Task: estimate the ωB97M-V//r2SCAN+rVV10 result for the reaction O-H* + Ru(cymene)(chd) → O-Ru(cymene)(chd·H)* (Ru(cymene)(chd) = (1,3-cyclohexadiene)(p-cymene)ruthenium) at a full inhibitor layer of (dimethylamino)trimethylsilane (bound by SiMe3(NMe2) + H* → SiC3H9* + C2H7N; 0.7 per nm²) on methyl-functionalized amorphous SiO2 (model of SiOCH) with 2.8 Si-CH3/nm² and 1.4 OH/nm² (lateral cell area: 1.45 nm²) (remark: not checked against measurements; from a constrained structure, not a true saddle; one patch of a glass that a learned potential made; the slab may have a lower form).
Answer: energy of the transition state with respect to the separated reactants 0.82 eV, activation energy from the adsorbed state 1.77 eV and ETS(inhibited) − ETS(uninhibited), each at its best site 0.92 eV

Task: estimate the r2SCAN+rVV10 result for the reaction HfCp(NMe2)3 → C11H22HfN3* + H* (by C-H scission; HfCp(NMe2)3 = (cyclopentadienyl)tris(dimethylamido)hafnium) at a full inhibitor layer of pyridine (bound by pyridine → C5H4N* + ½ H2; 4.7 per nm²) on bare W(110) slab (lateral cell area: 1.48 nm²) (remark: not checked against measurements).
Answer: energy of the transition state with respect to the separated reactants 2.22 eV, activation energy from the adsorbed state 2.93 eV and ETS(inhibited) − ETS(uninhibited), each at its best site 5.43 eV

Task: estimate the rev-vdW-DF2//r2SCAN+rVV10 result for the reaction O-[C3H9Si]* + Hf(NMe2)4 → O-Hf(NMe2)3* + [C3H9Si]NMe2 (Hf(NMe2)4 = tetrakis(dimethylamido)hafnium) at a full inhibitor layer of (diethylamino)trimethylsilane (bound by SiMe3(NEt2) + H* → SiC3H9* + C4H11N; 2.5 per nm²), less one molecule per cell, on a-HfO2 (6.7 OH/nm²) (lateral cell area: 1.19 nm²) (remark: not checked against measurements; an unconfirmed saddle; one patch of a glass that a learned potential made; other bonds change too).
Answer: energy of the transition state with respect to the separated reactants 0.47 eV and activation energy from the adsorbed state 1.38 eV

Q: What does r2SCAN+rVV10 give for the reaction CoCp(CO)2 → Co(C5H5)(CO)* + CO* (CoCp(CO)2 = dicarbonyl(cyclopentadienyl)cobalt) at a full inhibitor layer of acetylacetone (enol) (bound by Hacac → C5H7O2* + ½ H2; 2.5 per nm²), less one molecule per cell, on bare Ru(0001) (1.57 nm² cell) (remark: not checked against measurements; from a constrained structure, not a true saddle)?
A: The energy of the transition state with respect to the separated reactants is -2.50 eV.

Q: What does PBE0-D3(BJ) on r2SCAN+rVV10 geometries give for the reaction Zr-O + H2 → Zr-H + H-O of one molecule with one Zr-O bond in non-crystalline ZrO2 (mean from a sample of 3 typical bonds) (remark: barely checked against measurements; a learned potential made the glass; probably about 0.2 eV too low, to judge by coupled cluster on molecules; the search is unsure in glasses with a metal; at some sites the attacked bond doesn't fully break)?
A: The transition state energy ETS (referenced to the free gas and pristine glass) is 2.10 eV.

Q: What does rev-vdW-DF2//r2SCAN+rVV10 give for the reaction O-H* + MoF6 → O-MoF5* + HF at a full inhibitor layer of bis(dimethylamino)dimethylsilane (bound by SiMe2(NMe2)2 + H* → SiC4H12N* + C2H7N; 1.8 per nm²), less one molecule per cell, on amorphous Al2O3 with 7.2 OH per nm² (1.11 nm² cell) (remark: not checked against measurements; one patch of a glass that a learned potential made; the slab has a lower form)?
A: The energy of the transition state with respect to the separated reactants is -0.36 eV, the activation energy from the adsorbed state is 0.49 eV, the ETS(inhibited) − ETS(uninhibited), each at its best site is 0.48 eV, the E(adsorbed products) − E(separated reactants) is -1.46 eV and the reaction energy to the fully separated products, referenced to the separated reactants is -1.00 eV.

Task: estimate the optB88-vdW//r2SCAN+rVV10 result for the reaction Ru(C6H6)(chd) → Ru(C6H6)* + chd (Ru(C6H6)(chd) = (benzene)(1,3-cyclohexadiene)ruthenium) at a full inhibitor layer of acetylacetone (enol) (bound by Hacac + NH2* → C5H7O2* + NH3; 3.4 per nm²), less one molecule per cell, on NH2/NH-terminated amorphous Si3N4 (4.3 NH2/nm², 4.3 NH/nm²) (lateral cell area: 1.16 nm²) (remark: not checked against measurements; from a constrained structure, not a true saddle; its edge-sharing tetrahedra may be unusually reactive; one patch of a glass that a learned potential made; the slab has a lower form; the true top may be higher).
Answer: energy of the transition state with respect to the separated reactants 2.50 eV, activation energy from the adsorbed state 3.37 eV and ETS(inhibited) − ETS(uninhibited), each at its best site 1.05 eV